PBEsol gives the (11-20) surface of AgBr3 [R-3m] (12.5 Å film) an E_vac − E_CBM of 5.68 eV.
HSE06@PBE predicts that a 2D slab of Janus SnSSe (5L) (remark: doubtful) has an E_vac − E_CBM of 5.97 eV.
PBEsol predicts that YO2(0 1 0) surface [C2/m, monoclinic] (film thickness 3.7 Å) has an E_vac − E_CBM of 1.68 eV.
HSE06+D3(BJ) predicts that a 2D slab of WSSe [Pm, monoclinic] (2L) (remark: doubtful) has an E_vac − E_CBM of 3.70 eV.
HISS gives a 2D slab of GeO an E_vac − E_CBM of 2.50 eV.
LDA predicts that a sheet of ReSTe [P-1] (3 layers) has an E_vac − E_CBM of 4.31 eV.
PBEsol gives ordered Sr0.5Ca0.5Te2(1 0 0) surface [P4/nbm, tetragonal] (film thickness 10.3 Å) an E_vac − E_CBM of 3.85 eV.
HSE06 gives the (001) surface of BiGaO3 [P21/c] (7.5 Å film) an E_vac − E_CBM of 2.11 eV.
r2SCAN predicts that the (010) surface of Ba2AuN2 [C2/c] (8.5 Å film) has an E_vac − E_CBM of 1.76 eV.
HSE06 predicts that GaInTe3(1 0 0) surface [C2, monoclinic] (film thickness 19.1 Å) (remark: doubtful: the cell's symmetry or starting geometry may have kept it from a lower structure) has an E_vac − E_CBM of 4.47 eV.
PBEsol predicts that the (100) surface of PdTl2Br2Cl4 [I4/mmm] (10.4 Å film) has an E_vac − E_CBM of 6.11 eV.
r2SCAN gives orthorhombic perovskite ScYO3(0 0 1) surface (film thickness 8.1 Å) an E_vac − E_CBM of 1.93 eV.
HSE06 gives a sheet of CoCl3 [P-31m] (1 layer) an E_vac − E_CBM of 4.77 eV.
LDA+SOC predicts that a 2D slab of 3R-WS2 (4L) (remark: doubtful) has an E_vac − E_CBM of 4.47 eV.
HSE12s gives CdRb2FCl3(1 0 0) surface [Immm, orthorhombic] (film thickness 11.1 Å) an E_vac − E_CBM of 2.17 eV.
HISS+SOC gives a (100) thin film of TlHBr2 (roughly 7 angstroms thick, using the ordered phase's crystallographic axes, outermost bromine atoms replaced by iodine) an E_vac − E_CBM of 3.17 eV.